Calculations on LaIrIn₅ (P4/mmm, No. 123) with r2SCAN yield a bulk resistivity at room temperature of 15.3 μΩ·cm.